{"formula": "silicon telluride", "sg": "No. 148", "experimental value": "Si2Te3 (P-31c): band gap 2.2 eV; Si2Te3 (hexagonal, P-31c): band gap 1.89 eV", "xc": "HSE06", "calculated minimum direct energy gap [eV]": 2.01, "calculated Eg (with SOC) [eV]": 1.98}
{"formula": "Cd2AuGaS4", "sg": "No. 121", "xc": "HSE06", "calculated minimum direct energy gap [eV]": 1.43}
{"formula": "ordered Cd2AsI0.5Br0.5", "sg": "No. 121", "xc": "HSE06", "calculated minimum direct energy gap [eV]": 1.42, "calculated Eg (with SOC) [eV]": 1.33}
{"formula": "MnRuO4", "sg": "No. 109", "xc": "HSE06", "calculated minimum direct energy gap [eV]": 1.40}